crystal, symmetry, system, method, lattice constant a [Å], lattice constant c [Å], mean distance from the doped site to its 4 nearest neighbours [Å], change in volume per atom [%]
CoAgAl2, P4/mmm, "Ge substituting for Al, under -2.4% of biaxial strain in the (001) plane (on the ordered crystal's own axes), 12.5% Ge", DFT (PBEsol), 2.786, 7.035, 2.400, 1.172